harmonic transition-state theory on RPBE//rev-vdW-DF2 run on reaction Ru(PhEt)(chd)* → Ru(cyclo[CH2CHCHCHCHCH])(PhEt)* + H* on Ru(0001) precovered with 7.5 O per nm², 1.59 nm² cell, PhEt: ethylbenzene, chd: 1,3-cyclohexadiene (remark: may be too fast, as any rise to the separated fragments isn't counted; the reactant is unbound in this method, so this means little) finished: log10 of the forward rate constant in s⁻¹ (200 °C) = 13.0, log10 of the forward rate constant in s⁻¹ (300 °C) = 13.1, log10 of the forward rate constant in s⁻¹ (400 °C) = 13.1